According to rev-vdW-DF2, AlBrCl₂ at Al-terminated ZrAl₃(110) (D0₂₃ phase) has a zero-point energy change on adsorption of 0.01 eV, a net Bader charge on the adsorbate of -1.23 e, a work function change on adsorption (one adsorbate per 1.47 nm²) of 0.51 eV and a highest harmonic wavenumber of the adsorbate of 362 cm-1.